compound  symmetry  functional  compression modulus [GPa]
NaScTe2  P-3m1, no. 164  r2SCAN+rVV10  37